H2O on unpassivated, bare Ni(111), coverage 1.20 per nm², intact by RPBE (remark: the same calculation in r2SCAN+rVV10 missed its lab check) => electronic adsorption energy ΔE_ads, exothermic negative -0.09 eV
cyclo[C(CHCH2)CHCHCHCHCH] adsorbed on Ru(0001) precovered with 2.0 CN per nm², 1.02 nm² cell by optB88-vdW//rev-vdW-DF2 (remark: the same calculation in rev-vdW-DF2 missed its lab check on clean surfaces) => adsorbate binding energy (negative = attractive) -3.61 eV, adsorption energy difference from the bare surface (positive if weaker) -0.23 eV
bromine atom adsorbed on the clean (110) facet of NiAl, coverage 1.08 per nm² by vdW-DF2 (remark: the same calculation in r2SCAN+rVV10 missed its lab check) => electronic adsorption energy ΔE_ads, exothermic negative -2.52 eV, energy of adsorption from half an isolated Br2 molecule -1.47 eV
CoCl2 adsorbate on Co(0001) by rev-vdW-DF2 (remark: this method missed its lab check) => adsorbate binding energy (negative = attractive) -3.39 eV, formation energy, ΔE_form, using solid Co, HCl gas and H2 gas as references -1.89 eV
atomic N adsorbed on fluorinated bixbyite Y2O3(111), with 3.1 bridging F per nm², coverage 0.52 per nm² by ωB97M-V//r2SCAN+rVV10 (remark: not checked against measurements; a bond of the surface opens) => electronic adsorption energy ΔE_ads, exothermic negative -1.75 eV, energy of adsorption from half an isolated N2 molecule 3.26 eV
atomic Cl on hydroxylated monoclinic ZrO2(-111) bearing 4.5 bridging OH per square nanometre, coverage 0.75 per nm² by HSE06-D3//r2SCAN+rVV10 (remark: not checked against measurements) => electronic adsorption energy ΔE_ads, exothermic negative -1.51 eV, energy of adsorption from half an isolated Cl2 molecule -0.20 eV
aniline adsorbed on chlorinated rutile TiO2(110), with 2.6 terminal Cl and 2.6 bridging Cl per nm², coverage 0.87 per nm², intact by r2SCAN+rVV10 (remark: not checked against measurements; depends on the slab's thickness) => electronic adsorption energy ΔE_ads, exothermic negative -1.69 eV
RuCp2 adsorbed on α-cristobalite SiO2(101) with 2.4 OSiMe3 and 2.4 OH per nm², coverage 0.61 per nm², intact by rev-vdW-DF2//r2SCAN+rVV10 (remark: not checked against measurements; one of several forms of this termination) => electronic adsorption energy ΔE_ads, exothermic negative -0.43 eV
SiH2Cl2 adsorbate on a clean GaN(10-10) substrate, coverage 1.01 per nm², intact by HSE06-D3//r2SCAN+rVV10 (remark: not checked against measurements; at best metastable, as a reacted form is lower in r2SCAN+rVV10) => electronic adsorption energy ΔE_ads, exothermic negative -0.86 eV
MgCp2 adsorbed on hydroxylated α-Al2O3(0001), with 15.3 bridging OH per nm², coverage 0.73 per nm², intact by rev-vdW-DF2//r2SCAN+rVV10 (remark: not checked against measurements; partly dissociated, with a bond stretched by over 18%) => electronic adsorption energy ΔE_ads, exothermic negative -0.71 eV
MeOH adsorbed on hydroxylated monoclinic HfO2(-111), with 2.3 terminal OH, 2.3 bridging OH and 2.3 H2O per nm², coverage 0.76 per nm², intact by ωB97M-V//r2SCAN+rVV10 (remark: not checked against measurements) => electronic adsorption energy ΔE_ads, exothermic negative -1.19 eV
HF(ads) on diamond(111) with one C–H bond per topmost C atom, coverage 1.14 per nm², intact by CCSD(T)-corrected RPA+rSE//r2SCAN+rVV10 (remark: not checked against measurements) => electronic adsorption energy ΔE_ads, exothermic negative -0.07 eV
iodine atom bound to the bare copper(111) surface, coverage 1.14 per nm² by vdW-DF2 (remark: the same calculation in r2SCAN+rVV10 missed its lab check; the program warned about an electronic state) => electronic adsorption energy ΔE_ads, exothermic negative -2.29 eV, energy of adsorption from half an isolated I2 molecule -1.34 eV
CH3CH2CH3 adsorbed on the Co/Si-terminated CoSi(100) surface by rev-vdW-DF2 (remark: this method missed its lab check) => adsorbate binding energy (negative = attractive) -0.48 eV, formation energy relative to CH4(g) and H2(g) 0.85 eV
SiH4 adsorbed on Si-terminated ZrSi2(021) (axes c < a < b) by rev-vdW-DF2 (remark: this method missed its lab check) => adsorbate binding energy (negative = attractive) -0.35 eV
AlCl3 adsorbed on Si(100)-(2×1) with one OH and one H per dimer, all OH on the same side of the row, coverage 0.85 per nm², intact by ωB97M-V//r2SCAN+rVV10 (remark: not checked against measurements; counts from the monomer, though the vapour can be largely dimers) => electronic adsorption energy ΔE_ads, exothermic negative -2.06 eV